First-principles data

- MoNi₉Zn₂ in P4/mmm: r2SCAN meta-GGA Fermi velocity (RMS average) 2.33 10⁵ m/s, Drude plasma frequency for E ∥ a 2.93 eV, plasma frequency ωp along b 2.93 eV, intraband plasma frequency for c-axis polarisation 1.11 eV
- TaAl₂ in Pnma: r2SCAN meta-GGA Fermi velocity (RMS average) 4.86 10⁵ m/s, Drude plasma frequency for E ∥ a 4.04 eV, plasma frequency ωp along b 4.33 eV, intraband plasma frequency for c-axis polarisation 3.38 eV
- Co₃Ga₂Al₂ in R3̄m: r2SCAN meta-GGA Fermi velocity (RMS average) 3.21 10⁵ m/s, Drude plasma frequency for E ∥ a 3.42 eV, plasma frequency ωp along b 3.42 eV, intraband plasma frequency for c-axis polarisation 2.30 eV
- Heusler Co₂FeSi: r2SCAN meta-GGA Fermi velocity (RMS average) 9.98 10⁵ m/s, Drude plasma frequency for E ∥ a 6.30 eV, plasma frequency ωp along b 6.30 eV, intraband plasma frequency for c-axis polarisation 6.30 eV